Calculated properties

Task: estimate the HSE06 result for SrH2F4 (Fddd).
Answer: formation enthalpy -2.75 eV/atom

Q: What does HSE12s give for HfSnPtTe6 (P3m1)?
A: The computed band gap is 0.00 eV.

Task: estimate the TASK result for Bi2Se2S (R3m).
Answer: hole effective mass (harmonic mean over directions) 0.311 m₀

Q: What does PBEsol+D3 give for Li4SnSiS6 (P1) (+1.5% uniaxial deformation along [100])?
A: The cell volume per atom is 20.1 Å³/atom.

Q: What does SOGGA11 give for Rh4NiAgAl6 (C2/m)?
A: The average DOS within approximately ±0.4 eV of the Fermi level is 0.418 states/eV per atom.

Task: estimate the rMS-RPBEl result for gold(III) chloride (P2_1/c) (+0.75% isotropic strain within the (001) plane).
Answer: energy at which optical absorption first reaches 10 per micrometre 1.981 eV, optical reflectance for 589 nm light 26.52 %, refractive index n (λ = 589 nm) 2.900, optical constant k at λ = 589 nm 0.760, refractive index n (λ = 193 nm) 1.649 and optical constant k at λ = 193 nm 0.478

Q: What does LDA give for Pt7Al (Fm-3m)?
A: The average DOS within approximately ±0.2 eV of the Fermi level is 1.191 states/eV per atom.

Q: What does PET-OMat-S (machine-learned potential) give for Li2MgGeTe4 (I-4)?
A: The formation enthalpy is -0.63 eV/atom.